Computed values

| formula | symmetry | theory | average DOS within approximately ±0.2 eV of the Fermi level [states/eV per atom] | ħω_p (directional average) [eV] | unscreened plasma energy in the basal plane [eV] | product of resistivity and electron mean free path, averaged over directions [10⁻¹⁶ Ω m²] | basal-plane resistivity scaling figure of merit (ρ0λ) [10⁻¹⁶ Ω m²] | ρλ along the c-axis [10⁻¹⁶ Ω m²] |
|---|---|---|---|---|---|---|---|---|
| Ge2HfNi2Pd | P4mm | r2SCAN | 0.970 | 3.522 | 3.837 | 11.36 | 9.822 | 16.54 |